{"formula": "reaction CO* → C* + O* on Si-terminated C54-TiSi2(111) precovered with 13.2 Si per nm²", "case": "1.36 nm² cell", "xc": "r2SCAN+rVV10//rev-vdW-DF2", "remark": "the same calculation in rev-vdW-DF2 missed its lab check on clean surfaces' barriers; the surface itself rearranges; the search may have missed a lower arrangement of the layer; the clean surface's value is doubtful", "energy of the transition state less that on the clean surface, both relative to the gas [eV]": -0.42}
{"formula": "reaction Ir(EtCp)(cod)* + O* → Ir(cyclo[C(CHCH3)CHCHCHCH])(cod)* + OH* on Ir(111) precovered with 5.0 O per nm²", "case": "1.61 nm² cell, cod: 1,5-cyclooctadiene", "xc": "optB88-vdW//rev-vdW-DF2", "remark": "the same calculation in rev-vdW-DF2 missed its lab check on clean surfaces' barriers; the clean surface's cell may differ in width", "energy of the transition state less that on the clean surface, both relative to the gas [eV]": -0.14}